Crystal  System  Method  Effective coordination number of Nd  Mean bond length of Nd [Å]  Effective coordination number of Hf  Mean bond length of Hf [Å]  Effective coordination number of O  Mean bond length of O [Å]
polar orthorhombic (Pca21) HfO2 with Nd on 6.25% of the cation sites and compensating vacancies on 1.56% of the O sites  clamped to the polar phase's (111) plane at 0% biaxial strain, in its own lowest orientation, one quasi-random Hf30Nd2O63 cell  r2SCAN+rVV10  6.5  2.345  6.7  2.130  3.3  2.134